Calculated properties

- transition state of the gas-phase reaction HfCpCl3 + Si(OH)2(OSiH3)2 → Hf(OSi(OH)(OSiH3)2)CpCl2 + HCl, singlet path; second reactant: a molecular model of a geminal silanol; surface modeled: silica: ωB97X-D3(BJ) r_H–Cl (forming bond) 1.38 angstrom, H–Cl Mayer bond order (forming bond) 0.74
- gas-phase reaction MoOCl4 + Si(OH)(CH3)(OSiH3)2 → MoO(OSi(CH3)(OSiH3)2)Cl3 + HCl, second reactant: a molecular model of a silanol beside a methyl; surface modeled: a low-k organosilicate: ωB97X-D3(BJ) newly formed H–Cl bond distance in product 2 1.28 angstrom, H–Cl Mayer bond order in the second product (new bond) 0.99
- the gas-phase reaction NH3 + SiCl(OSiH3)3 → HCl + Si(NH2)(OSiH3)3, second reactant: a molecular model of a chloride; surface modeled: silica: ωB97X-D3(BJ) length of the new hydrogen–chlorine bond in the first reaction product 1.28 angstrom, first-product Mayer bond order for the newly created H–Cl bond 0.99, newly formed Si–N bond distance in product 2 1.70 angstrom, Si–N Mayer bond order in the second product (new bond) 1.31, Si Hirshfeld charge (reaction site, product 2) 0.58 e
- gas-phase reaction CH3CH2OH + SiCl(OSiH3)3 → HCl + Si(OSiH3)3(OCH2CH3), second reactant: a molecular model of a chloride; surface modeled: silica: ωB97X-D3(BJ) length of the new hydrogen–chlorine bond in the first reaction product 1.28 angstrom, first-product Mayer bond order for the newly created H–Cl bond 0.99, newly formed Si–O bond distance in product 2 1.63 angstrom, Si–O Mayer bond order in the second product (new bond) 1.22, Si Hirshfeld charge (reaction site, product 2) 0.60 e
- transition state for the gas-phase silylation reaction MoOCl4 + SiH2Cl2 → MoO(SiHCl2)Cl3 + HCl, on the S = 0 spin surface: ωB97X-V r_H–Cl (forming bond) 1.68 angstrom, H–Cl Mayer bond order (forming bond) 0.33
- transition state for the gas-phase silylation reaction WOCl4 + SiHCl3 → WO(SiCl3)Cl3 + HCl, on the S = 0 spin surface: ωB97X-D3(BJ) r_H–Cl (forming bond) 1.62 angstrom, H–Cl Mayer bond order (forming bond) 0.36
- first-order saddle point on the gas-phase potential energy surface for SiCl3(CH2CH2CH3) + Si(OH)(NH2)3 → Si(NH2)3(OSiCl2(CH2CH2CH3)) + HCl, singlet path; second reactant: a molecular model of a silanol on nitride; surface modeled: silicon nitride: ωB97X-D3(BJ) r_H–Cl (forming bond) 1.80 angstrom, H–Cl Mayer bond order (forming bond) 0.31
- pre-reactive complex for the protonolysis reaction BCl3 + H2O2 → BCl2OOH + HCl in the gas phase, singlet state: ωB97X-D3(BJ) H–Cl distance (bond formed in the reaction) 2.22 angstrom, Mayer bond order for the hydrogen–chlorine bond established in the course of the reaction 0.10